DFT results

Mo_Ti in ZrTi2Ni9 [C2/m] (1 in 6) was studied in PBEsol, where its electronic DOS in a window of about ±0.4 eV centered on the Fermi energy equals 0.459 states/eV per atom. Within PBEsol, neutral V_K (site 1 of 2) in K3TiNb2O9 [P-3m1] (30-atom cell) is found to have an electronic DOS in a window of about ±0.4 eV centered on the Fermi energy of 0.455 states/eV per atom. Within SG4, Pb_Bi in Pd6CuBi [P4/mmm] (1 in 4) is found to have an electronic DOS in a window of about ±0.4 eV centered on the Fermi energy of 0.955 states/eV per atom. Within rVV10, MgNiP [P63/mmc] is found to have an electronic DOS in a window of about ±0.4 eV centered on the Fermi energy of 0.475 states/eV per atom.